1. Ga₄AlSb₅ (I4̄, tetragonal): DFT-PBE E_f -0.16 eV/atom
2. Ba3HfTi2O9 (Pmm2): DFT-PBE E_f -3.22 eV/atom